Simulation summary

Formula & Case & Functional & Remark & log10 of the reactive sticking coefficient at 300 °C, neglecting site blocking by the layer \\
\hline
reaction MoHCp(CO)3* → MoCp(CO)3* + H* on Mo(110) precovered with 11.4 O per nm² & 1.75 nm² surface supercell & harmonic transition-state theory on RPBE//rev-vdW-DF2 & the layer has a lower arrangement that the search missed; may be too fast, as any rise to the separated fragments isn't counted & -9.9 \\
the reaction CH3CH(CH3)OH* → CH3C(CH3)OH* + H* on Ru(0001) precovered with 1.3 dmpd per nm² & 1.59 nm² cell, dmpd: 2,4-dimethylpentadienyl & harmonic transition-state theory on RPBE//rev-vdW-DF2 & any barrier to entering the layer is left out; may be too fast, as any rise to the separated fragments isn't counted & -15.3 \\
elementary step N₂O(ad) → NO(ad) + N(ad) on acac-modified Ir(111) (ligand density 3.1 nm⁻²) & 1.61 nm² cell, acac: acetylacetonate & harmonic transition-state theory on rev-vdW-DF2 & this method missed its lab check on clean surfaces' barriers; the layer has a lower arrangement that the search missed; the barrier may be far too high, as the path may not begin at the reactant's lowest pose; the search may have missed a lower arrangement of the layer & -4.4 \\